First-principles data

- hexagonal Co2Si (space group P-62m, no. 189): r2SCAN meta-GGA DOS near EF (about ±0.2 eV) 0.869 states/eV per atom, spin polarisation near the Fermi level -66.86 %, largest single-site spin moment (m_max) 1.255 Bohr magnetons